Calculated properties

Formula & Symmetry & Method & E$_f$ [eV/atom] \\
\hline
Lu$_2$Cu$_2$In & P4/mbm & r2SCAN & -0.43 \\
MgMn$_2$Fe$_3$O$_8$ & Cm & r²SCAN+U & -2.00 \\